Simulation summary

We ran r2SCAN molecular dynamics on the recoil ejection of GeH from the surface of H/Ge(100)-(2×1) (two H per dimer, one on each atom) (kick 25° from the outward normal at a random open azimuth to the group GeH as a whole, which has 3 Ge-Ge bonds to the surface and whose Ge lies 1.45 Å below the highest atom, 1.28 nm² cell at 0 K) (remark: this method missed its lab check on differences between elements' cohesive energies) and found that its threshold recoil energy is 7.40 eV and its threshold recoil energy divided by the unrelaxed removal energy is 1.27.
When the recoil ejection of F from the surface of Si0.5Ge0.5(100)-(2×1), with one H on each dimer atom, then modified (H replaced by F: 6.5 per nm²) (kick along the outward normal to the F atom, which has 1 F-Si bond to the surface and is outermost, 1.22 nm² cell at 0 K) is calculated with r2SCAN molecular dynamics (remark: not checked against measurements; may be off, as the trajectory didn't conserve energy well), the recoil threshold Eth, F removed as F3Si is 4.69 eV.